Calculated properties

We ran rev-vdW-DF2//r²SCAN+rVV10 on the reaction 1/2 Cl2(g) → Cl(surface) on rearranged bare (0001)-oriented beta-Si$_3$N$_4$ surface after adsorbing 9.3 × 10¹⁴ Cl atoms/cm² (surface area of 1.50 nm² per cell) (remark: not checked against measurements; a rebuilt layer, which a real surface needn't reach; its edge-sharing tetrahedra may be unusually reactive) and found that its average reaction energy from zero to this coverage is -1.59 eV and its mean energy change of the reaction on going from 5.3 nm⁻² to this coverage is -0.82 eV.
When a C atom (in a molecule with no bond to the surface; bonded to 3 F and C; one of 2 alike) of intact adsorbed hexafluoroacetylacetone (enol) on a-SiO$_2$ functionalized with OH at 4.1 groups/nm² (surface concentration Γ = 0.69 nm⁻²) is calculated with HSE06 ΔSCF on r²SCAN+rVV10 geometries (remark: not checked against measurements; one small patch, and a learned potential made the glass; the surface is metastable, as it has a lower form), the core-level C 1s binding-energy shift relative to C bonded to 3 F and C in gaseous Hhfac, a mean over 2 such atoms is -0.56 eV.
When a free-standing 1.94 nm diameter [110] nanowire of NiAl (Pm-3m) (102 atoms per repeat, as Al51Ni51) is calculated with PBEsol on rescaled r²SCAN geometries (remark: this method missed its lab check on elements' work functions), the workfunction ϕ is 4.50 eV.
When SiH$_2$F$_2$(g) + SiH$_4$(g) → 2 SiH$_3$F(g) is calculated with ωB97X-D3(BJ), the bond length r(Si–F) (reactant 1, reacting bond) is 1.59 Å, the Mayer bond index for the Si-F bond that reacts in the first reactant is 1.12, the Hirshfeld partial charge on the Si atom of the first reactant is 0.53 e, the separation between the Si and H atoms of the second reactant's reacting bond is 1.48 Å, the Mayer bond order of the second reactant's reacting silicon–hydrogen bond is 0.96 and the Hirshfeld charge at the Si center of the second reactant is 0.29 e.
We ran PBEsol on r²SCAN geometries on vacancy-assisted Be migration in MoP (P-6m2) (substitutional on the Mo site, paired with a Mo vacancy, chemical potentials limited by the elemental phases or spontaneous vacancy formation, competing compounds neglected) (remark: the same calculation in r2SCAN missed its lab check; a structure wasn't relaxed in its final electronic state; an upper bound; diffusion in real samples may be far faster) and found that its Mo-rich activation energy for diffusion via equilibrium vacancies is 6.15 eV and its P-rich activation energy for diffusion via equilibrium vacancies is 4.63 eV.
We ran r²SCAN on the recoil ejection of SiBr from the surface of p(2×2)-reconstructed Si(100) slab (initially adsorbate-free, tilted dimers) with Br added at a surface density of 1.7 nm⁻² (outward momentum normal to the surface imparted to the entire SiBr moiety, attached via 3 Si–Si bonds with its Si lying 2.08 Å beneath the topmost atom, 1.18 nm² simulation cell, 0 K) and found that its mean length of its Si-Si bonds to the surface before the kick is 2.37 Å, its Si-Br interatomic distance within the group, before the kick is 2.24 Å and its Q$_{Bader}$(group) before recoil is -0.01 e.
We ran PBEsol ΔSCF on r²SCAN+rVV10 geometries on a surface Hf atom (bonded to 5 O and N, and to O of the adsorbate; 1.2 Å below the adsorbate-free surface's top heavy atom) beside intact adsorbed iPrOH on aminated monoclinic HfO2(001), with 3.8 bridging NH2 and 3.8 bridging OH per nm² (coverage 0.95 per nm²) (remark: its lab check passed, but had no case like this; the surface is metastable, as it has a lower form; less sure for a transition metal in a compound) and found that its Hf 4f7/2 chemical shift referenced to the substrate's own Hf 4f7/2 line is -0.14 eV.
When polar orthorhombic (Pca21) ZrO2 with Al on 6.25% of the cation sites and Cl on 3.12% of the anion sites (stress-free, one quasi-random Zr30Al2O62Cl2 cell, single domain, axis 1 the long one and 3 along the polarization as counted from fluorite) is calculated with r²SCAN (remark: not checked against measurements), the thin-film piezoelectric coefficient d33,f along c, substrate-clamped is -5.26 pm/V.
We ran rev-vdW-DF2 on Nb_5 cluster on the bare buckled-dimer Ge(100) surface in its p(2×2) cell (most stable cluster geometry obtained, surface reaction not included) (remark: the same calculation in r2SCAN+rVV10 missed its lab check; an atom lies within the surface; rests on an intact structure that is metastable against reacting with the surface) and found that its per-atom energy with the bulk metal as zero is 0.95 eV and its E$_{frag}$ (3 + 2 atoms, fragments adsorbed) is 0.84 eV.
When the Ca-F pair (Ca$_\text{Ga}$–F$_\text{O}$) in beta-Ga$_2$O$_3$ (C2/m) (charge +1, spin 1/2, on the O site with 3 Ga at a mean 1.91 Å and the Ga site with 6 O at a mean 2.00 Å, about C1 symmetry, nucleus: O with 3 Ga at 1.84 to 1.97 Å, 2.79 Å from the atom with the most spin) is calculated with HSE06, the local p-channel spin population (PAW-sphere projection) is 0.058 electrons.
We ran HSE06 ΔSCF on a Hf atom (bonded to 6 O at 1.93 to 2.52 Å; 2.4 Å from the defect's centre; 1.4 Å into the orthorhombic Hf0.5Zr0.5O2 from the interface) at an O vacancy (charge +2; 0.4 Å into the orthorhombic Hf0.5Zr0.5O2 from the interface) in a stack of orthorhombic Hf$_{0.5}$Zr$_{0.5}$O$_2$(100) slab supported on non-crystalline SiO$_2$ (remark: atoms' shifts narrowly missed their lab check; one small model of the interface; the alloy is an ordered stand-in; the frozen core made Hf's shifts 21% too large in test molecules; not converged with the cell's size) and found that its hafnium 4f binding-energy shift relative to the mean line inside defect-free orthorhombic Hf$_{0.5}$Zr$_{0.5}$O$_2$ is 0.19 eV.
When the gas-phase reaction Ga(CH$_3$O)$_2$F + CH$_3$OH → Ga(CH$_3$O)$_3$ + HF is calculated with ωB97X-D3(BJ), the Ga-O bond length in the first product (bond formed by the reaction) is 1.77 Å, the BO_Mayer(Ga–O) of the new bond in product 1 is 1.11, the Hirshfeld charge of Ga in the first product is 0.69 e, the distance between the newly bonded H and F atoms in the second product is 0.93 Å and the MBO(H–F) for the new bond in the second product is 0.97.
When the reaction SiH3N(CH3)2* → SiH2N(CH3)2* + H* on Co/Si-terminated CoSi2(110) is calculated with optB88-vdW//rev-vdW-DF2 (remark: the same calculation in rev-vdW-DF2 missed its lab check; an adsorbed state has a lower form, perhaps behind a barrier; it probably has a faster way to split; DFT didn't follow the whole path), the forward activation barrier from the adsorbed reactant is 0.08 eV.
When the reaction Ru(CH3C(O)CC(CH3)O)(acac)* → Ru(acac)* + CH3C(O)CC(CH3)O* on Al-terminated RuAl(100) (acac: acetylacetonate) is calculated with rev-vdW-DF2, the Ru-O bond length in the transition state (breaking bond) is 3.77 Å, the rigid-slab imaginary frequency at the first-order saddle point, given as a positive number is 110 cm-1 and the total net Bader charge of the adsorbed species in the TS geometry is -4.33 e.
We ran HSE06 on Mn on Ti's site in anatase TiO2 (I41/amd) (charge 0, spin 3/2, about D2d symmetry, nucleus: O with 1 Mn at 1.89 Å and 2 Ti at 1.94 to 1.95 Å, 1.89 Å from the atom with the most spin, mean of 2 alike) and found that its ¹⁷O HFC principal value A$_{ii}$ (lowest in magnitude) is -0.49 MHz, its oxygen-17 hyperfine interaction tensor eigenvalue with the middle absolute value is -6.33 MHz, its ¹⁷O principal hyperfine coupling constant (largest in magnitude) is 7.16 MHz and its A$_{iso}$^core(¹⁷O) is -0.27 MHz.
When the protolysis reaction RhF$_6$(g) + CH$_3$CH(CH$_3$)OH(g) → Rh(CH$_3$CH(CH$_3$)O)F$_5$(g) + HF(g) is calculated with transition-state theory with Eckart tunneling on r²SCAN-D4//ωB97X-D3(BJ) (remark: the same calculation in ωB97M-V missed its lab check on rates; in ωB97M-V at 300 °C it's limited by collisions, so only an upper bound; needs a change of spin, so may be far slower; overstated, as the saddle lies below the reactants), the log10 of the high-pressure-limit rate constant (cm³ molecule⁻¹ s⁻¹) at 100 °C on the quartet surface is -15.8, the log10 of the high-pressure-limit rate constant (cm³ molecule⁻¹ s⁻¹) at 200 °C on the quartet surface is -15.3, the log10 of the high-pressure-limit rate constant (cm³ molecule⁻¹ s⁻¹) at 300 °C on the quartet surface is -14.9 and the log10 of the high-pressure-limit rate constant (cm³ molecule⁻¹ s⁻¹) at 400 °C on the quartet surface is -14.6.
We ran r²SCAN on the (111) surface of ZnTe (F-43m) (21.2 Å slab, relaxed in the 1×1 cell, cut between atomic planes 2.65 Å apart, with Zn outermost on one side and Te on the other, on the side cut with Zn outermost, for the Zn atom 0.67 Å below the outermost atom) (remark: may depend on the slab's thickness) and found that its out-of-plane displacement Δz from the bulk site (positive outward) is -1.37 Å, its magnitude of the lateral shift from the unrelaxed bulk position is 0.04 Å, its partial charge from Bader analysis is 0.49 e and its d$_{min}$(Zn-Te) is 2.585 Å.
When an O atom (bonded to 3 Ga at 1.85 to 1.89 Å) (the higher in coupling of 2 such) in amorphous gallium zinc oxide with an atomic Ga:Zn ratio of 5:1 (pristine, quenched model 7) is calculated with r²SCAN with semicore states (remark: such values missed their lab check; a learned potential made the glass), the C_Q (e²qQ/h) of ¹⁷O is 5.69 MHz.
We ran ωB97M-V//ωB97X-D3(BJ) on the bimolecular oxidative-addition reaction between IrCl3(g) and SiH2Cl2(g) producing IrH(SiHCl2)Cl3(g) (remark: this method missed its lab check on transition metals' reaction enthalpies; a species has a lower, rearranged form; strong spin-orbit coupling is left out; a species is a high-lying triplet, not what would really form) and found that its ΔH$_r$(T = 298 K) is -94.2 kJ mol⁻¹, its free enthalpy of reaction Δ$_r$G at 100 °C and 1 bar is -31.2 kJ mol⁻¹, its free enthalpy of reaction Δ$_r$G at 200 °C and 1 bar is -13.7 kJ mol⁻¹, its free enthalpy of reaction Δ$_r$G at 300 °C and 1 bar is 3.7 kJ mol⁻¹ and its free enthalpy of reaction Δ$_r$G at 400 °C and 1 bar is 21.0 kJ mol⁻¹.
We ran binary-encounter-Bethe (BEB) theory on G0W0 levels//ωB97X-D3(BJ) on gaseous GaCl(NH3) (name: amminechlorogallium) (remark: this method missed its lab check) and found that its maximum total EI cross section is 10.7 Å².
We ran r²SCAN ΔSCF on r²SCAN+rVV10 geometries on a surface Zr atom (bonded to 6 O, and to O of the adsorbate; 1.4 Å below the adsorbate-free surface's top heavy atom) beside adsorbed atomic O on clean (-111)-oriented monoclinic ZrO$_2$ surface (surface concentration Γ = 0.75 nm⁻²) (remark: its lab check passed, but had no case like this; less sure for a transition metal in a compound) and found that its Zr 3d5/2 chemical shift referenced to the substrate's own Zr 3d5/2 line is 0.23 eV, its Zr 3d5/2 initial-state shift vs. the substrate line is 0.13 eV and its final-state component of the Zr 3d5/2 CLS (referenced to the substrate line) is 0.10 eV.
When vacancy-assisted Sb migration in Ta$_2$N (P-31m) (substitutional on the Ta site, paired with V_Ta) is calculated with r²SCAN (remark: not checked against measurements; the host rearranges differently round the pair and the lone vacancy), the solute–vacancy binding energy (positive = attractive) is 1.52 eV.
We ran optB86b-vdW on a bilayer of GaSe-type In2SSe (S-In-In-Se from the bottom) on GaSe-type In2SSe (Se-In-In-S from the bottom) in AbbA AccA stacking (stacking listed bottom to top, anions in uppercase) (remark: not checked against measurements; sensitive to the choice of valence shells) and found that its E − E(AbbA BaaB) is 95.88 meV per unit cell and its spacing of the atomic planes bounding the van der Waals gap is 3.684 Å.
When the aqueous conversion of [Ta(C2H4O2)(OH)4]⁻ (distorted octahedral, singlet, ligand bound by 2 alcohol O) to [Ta(C2H5O2)(OH)5]⁻ (octahedral, singlet, ligand bound by 1 alcohol O, protonated at alcohol O) (balanced by liquid water; ligand, in any protonation state: ethylene glycol) is calculated with PBE0-D3(BJ)/SMD//B3LYP-D4 with no outer waters (remark: not checked against measurements), the standard Gibbs free energy change at 25 °C is 15.5 kJ mol⁻¹.
When the B step (close-packed, with a triangular microfacet) on the Ti-ended (111) surface of TiN (Fm-3m) (unreconstructed, one layer high, from the vicinal (331) surface with terraces 6.0 Å wide, second lowest-energy edge termination in PBEsol at midway chemical potentials, whose least coordinated atom is Ti with 2 neighbours, with 0.33 fewer N atoms per period than the crystal and its terraces would have) is calculated with PBEsol, the step relaxation energy per period (unrelaxed minus relaxed) is 152 meV, the number of missing neighbors within 2.53 Å per step period, in excess of those of the terraces is 2, the translational period parallel to the ledge is 2.98 Å and the height difference between adjacent terraces is 2.43 Å.
We ran rev-vdW-DF2 on the cyclic adsorbate cyclo[CCCHCH(O)CHCH] on an Ir(100) slab and found that its smallest bond length between O of the adsorbate and Ir of the surface is 2.01 Å, its smallest bond length between C of the adsorbate and Ir of the surface is 2.02 Å, its O–C bond length in the adsorbate is 1.43 Å and its longest C–C bond in the adsorbed species is 1.54 Å.
We ran r²SCAN on r²SCAN+rVV10 geometries on a surface O atom (bonded to 2 Al, and to Si of the adsorbate; 0.2 Å above the adsorbate-free surface's top heavy atom) beside reacted SiMe3(NMe2) (split into C4H12NSi (on Al and O) and CH3 (on Al)) on bare amorphous Al$_2$O$_3$ substrate (surface concentration Γ = 0.90 nm⁻²) (remark: one small patch, and a learned potential made the glass; other products may be lower) and found that its ground-state q$_{Bader}$(O) is -1.66 e and its Bader charge on O in the core-hole state, including the charge of the hole is -0.95 e.
We ran r²SCAN on an isolated Mo atom dissolved in low-density a-SiO$_2$ (charge +1, Fermi level at the gap centre, ⟨lowest-energy site⟩ averaged over the simulation cells) (remark: not checked against measurements; the glass is a bond-switching model) and found that its solution energy relative to bulk Mo is 4.30 eV and its solution energy (atomic Mo reference) is -1.32 eV.
We ran r²SCAN on HSE06 geometries on Hg on Sn's site in rutile SnO2 (P42/mnm) (charge 0, spin 1, about D2h symmetry, nucleus: Sn with 6 O at 2.06 to 2.07 Å, 5.73 Å from the atom with the most spin, mean of 8 alike) and found that its Voronoi spin population of the atom is 0.000 electrons.
When an O atom (bonded to 2 Al at 1.81 to 1.84 Å and 1 Mo at 2.16 Å; 2.7 Å from the defect's centre; 1.9 Å into the amorphous Al2O3 from the electrode's outer plane) at interstitial O (1.1 Å outside the electrode's outer plane) in a stack of amorphous Al$_2$O$_3$ film with Mo(110) top and bottom electrodes and 6.2 × 10¹⁴ cm⁻² of extra oxygen is calculated with LAK ΔSCF on r²SCAN geometries (remark: atoms' shifts narrowly missed their lab check; one small model of the interface; the stack has a lower, rebuilt form; the shift's zero is unsure by a few tenths of an eV), the O 1s core-level shift relative to the mean binding energy 3 to 5.5 Å from the metal in defect-free amorphous Al$_2$O$_3$ is -1.58 eV.
We ran HSE06 on r²SCAN+rVV10 geometries on beryllium-doped HfO$_2$, antipolar orthorhombic phase (Pbca), 3.12% of cation sites doped, 1.56% of oxygen sites vacant as compensation (coherent with the (001) plane of the polar phase at -2% biaxial strain, in its own most stable orientation, one SQS supercell (Hf$_{31}$BeO$_{63}$)) (remark: not checked against measurements) and found that its highest occupied level relative to that of the polar Pca2_1 film, aligned at the anions is -0.10 eV and its conduction band minimum relative to that of the polar Pca21 film (aligned at the anions) is -0.19 eV.
We ran r²SCAN on Pd substituting for Al in ordered Ga$_{0.125}$Al$_{0.875}$N (Cm) (ordered-alloy cell, site 2a, N coordination number 4, mean interatomic distance to these N atoms 1.90 Å) and found that its palladium Bader net charge at a total defect charge of +2 is 0.99 e, its palladium Bader net charge at a total defect charge of +1 is 0.87 e, its palladium Bader net charge at a total defect charge of 0 is 0.75 e, its palladium Bader net charge at a total defect charge of -1 is 0.54 e, its palladium Bader net charge at a total defect charge of -2 is 0.17 e and its palladium Bader net charge at a total defect charge of -3 is -0.30 e.